First-principles data

With HSEsol, we obtain for Ba₂CaFe₂O₉Ru (P-3m1) (remark: doubtful: it includes the strain energy of another functional's geometry) a formation energy referenced to the P-3m1 phases of Ba₃RuFe₂O₉ and Ca₃RuFe₂O₉ of 8.968 meV per atom.